r²SCAN+rVV10 gives orthorhombic KSi3P3 (space group Cmc21) (spin polarisation off) a V/N of 23.5 Å^3/atom.